According to BEEF-vdW, orthorhombic SiGe (space group Fmmm, no. 69) (remark: doubtful: the gap is so narrow that the bands may be crossed or inverted) has a theoretical E_g^dir of 0.315 eV.
At the HSE level, a neutral vacancy on the strontium sublattice (V_Sr) (site 1 of 3) in rhombohedral Gd4Sr3O9 (space group R3, no. 146) (32-site supercell, all Δμ = 0 relative to the elemental phases) (remark: doubtful: it includes the strain energy of another functional's geometry) shows a defect formation enthalpy ΔH_f of 8.98 eV.
At the BEEF-vdW level, a (10-10) slab of hexagonal Bi2Sn3PdSr3 (space group P-62m, no. 189) (7.1 Å thick film) (remark: doubtful) shows a vacuum work function of 2.98 eV.
According to HSE, a substitutional bismuth impurity at the tellurium site (Bi_Te) (next to 1 Cd and 3 Zn) in trigonal Zn2Cd2S3Te (space group P3m1, no. 156) (site fraction 1/6) (remark: doubtful: the run may have ended in a false, metastable or unconverged electronic or spin state) has a theoretical ε(lowest unoccupied) − ε(highest occupied) of 0.000 eV.
According to MACE-MPA-0 (machine-learned potential), tetragonal AgKC2 (space group P4/mmm, no. 123) has an atomic volume of 24.9 Å³ per atom.
At the GGA-PBEsol level, hexagonal Bi3Se3O (space group P63/m, no. 176) shows a formation enthalpy of -0.50 eV per atom.
At the DFT-LDA level, a substitutional yttrium impurity at the titanium site (Y_Ti) in alpha-AuTi (site fraction 1/16) shows an average DOS within approximately ±0.4 eV of the Fermi level of 0.674 states/eV per atom.
At the r²SCAN level, a substitutional chlorine impurity at the selenium site (Cl_Se) (site 1 of 3) in rhombohedral La8Ge3Se5 (space group R-3m, no. 166) (site fraction 1/10) shows a lattice parameter a of 8.753 Å, a c-axis length of 21.38 Å, an average distance from the dopant site to its 6 nearest neighbors of 3.123 Å and an atomic volume change ΔΩ/Ω_0 of -0.542 %.
At the HISS level, a (100) slab of tetragonal InPd2Y2 (space group P4/mbm, no. 127) (11.5 Å thick film) (remark: doubtful: it includes the strain energy of another functional's geometry) shows a surface energy γ of 1.39 J/m2.
According to r²SCAN, a substitutional zirconium impurity at the strontium site (Zr_Sr) in tetragonal AgPdSrSi2 (space group I-4m2, no. 119) (site fraction 1/5) has a lattice parameter a of 4.259 Å, a c-axis length of 10.23 Å, an average distance from the dopant site to its 16 nearest neighbors of 3.224 Å and an atomic volume change ΔΩ/Ω_0 of -3.415 %.
At the optB88-vdW level, a substitutional manganese impurity at the molybdenum site (Mn_Mo) in rhombohedral molybdenum diboride (site fraction 1/8) (remark: doubtful: it includes the strain energy of another functional's geometry) shows a substitutional energy of 0.68 eV.
According to HSE, the (100) surface of EuHfS3 (space group Pnma) (14.1 Å film) has a magnetization M of 1.40 Bohr magnetons per atom.